First-principles data

compound	space group	case	theory	remark	result
C15 Co₂Ti	No. 227	iron-on-cobalt substitution, 1 in every 16 substituted	HSE	-	density of states within about 0.4 eV of the Fermi level 0.422 states/eV per atom; spin polarisation near the Fermi level 8.45 %; largest spin moment on one atom 3.135 μB
Ni₅Si₂	No. 66	neutral missing nickel atom (13-fold site), 28-site supercell	r2SCAN+rVV10	-	density of states within about 0.4 eV of the Fermi level 0.556 states/eV per atom
Pt3Al	P4/mbm	Sc substituting for Al, 1 in 8	vdW-DF-cx	-	density of states within about 0.4 eV of the Fermi level 0.581 states/eV per atom
GaPtSi	No. 216	antimony-on-silicon substitution, 1 in every 8 substituted	DFT-LDA	-	density of states within about 0.4 eV of the Fermi level 0.291 states/eV per atom
Ga₄Cu₃Sr₂Ge	No. 115	indium-on-germanium substitution, 1 in every 4 substituted	r²SCAN	-	density of states within about 0.4 eV of the Fermi level 0.376 states/eV per atom
CuAg₂	No. 129	platinum-on-silver substitution (13-fold site), 1 in every 16 substituted	GGA-PBEsol	-	density of states within about 0.4 eV of the Fermi level 0.284 states/eV per atom
Mn₃CrTe₈	No. 166	-	r2SCAN+rVV10	-	density of states within about 0.4 eV of the Fermi level 0.372 states/eV per atom; spin polarisation near the Fermi level 51.43 %; largest spin moment on one atom 3.603 μB
B2 AlIr	-	rhodium-on-iridium substitution, 1 in every 16 substituted	mBEEF	-	density of states within about 0.4 eV of the Fermi level 0.325 states/eV per atom
Ga₄Co₃Fe	No. 123	silicon-on-gallium substitution (next to 4 Co and 4 Fe), 1 in every 16 substituted	r²SCAN	-	density of states within about 0.4 eV of the Fermi level 0.508 states/eV per atom; spin polarisation near the Fermi level -9.60 %; net spin moment of the cell 16.26 μB; largest spin moment on one atom 2.616 μB
In₅CoLa	No. 123	yttrium-on-lanthanum substitution, 1 in every 4 substituted	r2SCAN+rVV10	-	density of states within about 0.4 eV of the Fermi level 0.419 states/eV per atom
Ru₃WSi₂	No. 123	neutral interstitial nitrogen atom, 24-site supercell	HSE	doubtful	density of states within about 0.4 eV of the Fermi level 0.281 states/eV per atom
In6AlP3As4	Cm	S substituting for As (site 4 of 4), 1 in 12	HSE	-	density of states within about 0.4 eV of the Fermi level 0.318 states/eV per atom
Ni₂UGe₂	No. 139	lanthanum-on-uranium substitution, 1 in every 6 substituted	r²SCAN	-	density of states within about 0.4 eV of the Fermi level 0.721 states/eV per atom; spin polarisation near the Fermi level 2.99 %; net spin moment of the cell 1.783 μB; largest spin moment on one atom 2.291 μB
La5Pt2Sn	Fmmm	-	r²SCAN	-	density of states within about 0.4 eV of the Fermi level 0.945 states/eV per atom
TcCs₂F₆	No. 164	-	MGGAC	-	density of states within about 0.4 eV of the Fermi level 0.934 states/eV per atom
Pt3ZrTeSe7	P3m1	-	HSE06+D3(BJ)	-	density of states within about 0.4 eV of the Fermi level 0.119 states/eV per atom